sinoite (disilicon dinitride oxide), (010) face, 5.5 Å thick film / PBE0@PBE / calculated lowest direct band-gap energy E_dir: 4.851 eV
Pt2 S2 Se1 Te1(010) slab [Cm, No. 8], 3.8 Å thick film / DFT (PBE) / calculated lowest direct band-gap energy E_dir: 0.576 eV
HfTiO4 (hafnium titanate) [Pmn21, No. 31], (100) face, 7.8 Å thick film / PBEsol+U / calculated lowest direct band-gap energy E_dir: 4.182 eV
S1 Se2 Sn4 Te1 [Pm, No. 6] / HSE06@PBE / calculated lowest direct band-gap energy E_dir: 1.218 eV